BLYP run on PdPtF8 [Imm2] finished: average volume per atom = 13.4 Å3/atom
DFT (r2SCAN) run on Ir2Ni8Zn(100) slab [C2/m], t_film = 12.2 Å finished: total magnetic moment per atom = 0.67 Bohr magnetons per atom
r2SCAN+SOC run on Ti12InSn3 [Pmmm], neutral V_Ti (site 1 of 5), 32 atoms per supercell finished: density of states within about 0.4 eV of the Fermi energy = 1.356 states/eV per atom
DFT (PBEsol) run on FeAuSb4 [P2/m] finished: θ_D^el = 262.9 K
OFR2 run on Zr3Ir2NiZn2Ga [Cm], neutral Ni_Zn, 27 atoms per supercell finished: density of states within about 0.4 eV of the Fermi energy = 0.686 states/eV per atom
hybrid DFT (HSE06) run on Sr2Pt4Ga3Sn [P-4m2], neutral V_Pt (site 1 of 3), 30 atoms per supercell finished: density of states within about 0.4 eV of the Fermi energy = 0.358 states/eV per atom
r2SCAN+rVV10 run on HfNi6Si4 [P-6m2] (remark: doubtful: the average over energy may be far from the value at the Fermi level itself, and can even change the other way) finished: density of states within about 0.4 eV of the Fermi energy = 0.451 states/eV per atom
hybrid DFT (HSE06) run on Hf2ZnIn [P4/mmm], (110) surface, 6.4 Å film finished: calculated VBM–CBM gap = 0.00 eV
hybrid DFT (HSE06) run on Hf4GaGeC2 [P-6m2] (remark: doubtful: it includes the strain energy of another functional's geometry) finished: heat of formation = -0.88 eV atom⁻¹
DFT (PBEsol) run on chalcopyrite BeSiAs2 finished: G_VRH = 57.92 GPa, VRH-averaged elastic modulus E = 140.7 GPa, single-crystal elastic constant C11 = 138.5 GPa, single-crystal elastic constant C12 = 53.71 GPa, single-crystal elastic constant C13 = 53.64 GPa, single-crystal elastic constant C33 = 140.9 GPa
r2SCAN+D3(BJ) run on Hf3VS8 [P2/m], neutral Vac_S (site 3 of 4), 24-atom cell, μ_i = μ_i(pure element) (remark: doubtful) finished: energy of formation = 4.07 eV
optB86b-vdW run on MgNbRuAl [F-43m], neutral Al-on-Nb antisite, 32-atom cell, from the pure elements (remark: doubtful: it includes the strain energy of another functional's geometry) finished: energy of formation = 0.67 eV
DFT (r2SCAN) run on BeCu2GeS4 [C2] finished: lattice parameter a = 7.368 angstrom, unit-cell edge length b = 10.10 angstrom, length of lattice vector c = 5.210 angstrom, calculated density = 4.084 g cm⁻³, ⟨d_NN⟩ = 2.176 angstrom, Ge–neighbour distance averaged over the 4 closest atoms = 2.249 angstrom
hybrid DFT (HSE06) run on Ti2Ag [I4/mmm], Pb_Ag, on 1 of 9 sublattice sites finished: density of states within about 0.4 eV of the Fermi energy = 0.492 states/eV per atom
optPBE-vdW run on Mg3Ir2RhSn3 [P-62m], neutral Mg_Sn, 27 atoms per supercell finished: density of states within about 0.4 eV of the Fermi energy = 0.482 states/eV per atom
MS0 run on Fe, (0001) film, about 8 Å thick, with Ni for the outermost Fe finished: density of states within about 0.2 eV of the Fermi energy = 0.705 states/eV per atom, degree of spin polarisation around E_F = -54.33 %, largest local magnetic moment (spin contribution) = 2.549 μ_B